DFT results

TiOsIrAl (space group No. 216) | rSCAN | calculated band gap: 0.33 eV
RhIn2 (space group No. 123) | SevenNet-0 (machine-learned potential) (remark: without LO-TO splitting) | highest zone-center phonon: 180 cm-1
ferric antimonate (space group No. 65) | r2SCAN+rVV10 | largest spin moment on one atom: 4.101 μB
Ga2AlN3 (space group No. 119), -1.6% uniaxial strain along [110] | LAK | energy relative to the unstrained cell: 2.061 meV/atom | uniaxial stress, positive in tension: -3.037 GPa